titanium cobalt phosphide (Ti2Co12P7) (P-6) by DFT-r2SCAN => plasma energy 0.84 eV, root mean square (RMS) electron velocity on the Fermi surface 0.84 ×10⁵ m/s, ρ0λ product 65.1 ×10⁻¹⁶ Ω m², minimum plasma energy ħω_p 0.71 eV, Drude plasma energy (maximum over directions) 1.05 eV, product of resistivity and electron mean free path along the most favourable axis 39.2 ×10⁻¹⁶ Ω m²
NbV2W intermetallic (Fm-3m) by DFT-r2SCAN => shear modulus 32.1 GPa, E 91.8 GPa, Poisson's coefficient ν 0.43, D_calc 10.5 g/cc, K 218 GPa, Ranganathan–Ostoja-Starzewski anisotropy index 3.2